Formula	Symmetry	Case	Theory	Remark	Result
rutile (TiO₂)	-	complex of H in an interstitial position and a Ti monovacancy, charge -3, atom: Ti with 6 O at 1.81 to 2.11 Å, 2.8 Å from the defect	r²SCAN	-	Bader charge of Ti (ground state) 2.31 e; change in the Bader charge of Ti (from the perfect crystal) -0.03 e
Co	P6₃/mmc, #194	(0001) cleavage through a layer of substitutional Ti on Co sites, Ti at the cleaved surface after relaxation, Ti areal density 4.78 nm⁻², i.e. 1 per 4 in-plane primitive cells, uncharged cell, interlayer spacing 1.98 Å at the cut	PBEsol	-	Bader charge of Ti 1.14 e; shortest Ti-Co distance 2.474 Å; height of Ti above the outermost host atom 0.29 Å; magnetic moment of Ti 0.63 μB
gaseous dichlorobis(cyclopentadienyl)titanium (TiCp2Cl2)	-	Ti atom (bonded to 2 Cl and 10 C), isolated-molecule calculation	r2SCAN on r2SCAN+rVV10 geometries	-	Bader charge of Ti (ground state) 1.84 e; Bader charge of Ti (with the core hole, counting its charge) 1.53 e
TiN(001)/HfO₂(010)/TiN(001) heterostructure with HfO₂ in the monoclinic phase	-	Ti atom (bonded to 5 N at 2.01 to 2.24 Å and 1 O at 2.19 Å; in the electrode's outer plane) in a stack	r²SCAN	one small model of the interface; the stack has a lower, rebuilt form	Bader charge of Ti (ground state) 1.87 e